Computed values

crystal, system, functional, "product r(Si–Si), min of 2 new bonds [angstrom]", maximum length of the two newly formed Si-Si bonds in the product state [angstrom]
otherwise H-covered Si(110), "reaction Si2H6(g) → SiH3* + SiH3* (dissociative adsorption) at two bonded surface atoms (bare Si and bare Si), 1.25 nm² cell", r²SCAN+rVV10, 2.36, 2.36